## CrAlF6 (space group R-3), (11-20) surface, 9.9 Å film
r²SCAN results
maximum spin magnetic moment on a single atom: 2.545 μB

## CoS<sub>2</sub>O<sub>6</sub>F<sub>2</sub> (space group P-3, No. 147)
LDA+U results
maximum spin magnetic moment on a single atom: 2.725 μB

## MgMn<sub>2</sub>F<sub>6</sub>(0001) slab (space group R-3, No. 148), 10.1 Å thin film
SCAN+rVV10 results
maximum spin magnetic moment on a single atom: 4.615 μB

## UOS (space group P4/nmm, No. 129)
r²SCAN results
maximum spin magnetic moment on a single atom: 2.007 μB
lab value: ordered moment 2 μB (PbFCl type, for U)